Simulation summary

[TASK] magnesium scandium tantalum oxide Mg₂ScTaO₆ [R3, rhombohedral], neutral missing scandium atom (v_Sc), 40-atom cell: calculated largest Eg near the Fermi energy = 3.896 eV, calculated energy separation between the highest filled and lowest empty states = 1.176 eV
[DFT-r2SCAN] titanium tantalum nitride Ti₅TaN₆ [C2/m, monoclinic], (010) surface, 4.5 Å film: workfunction = 3.12 eV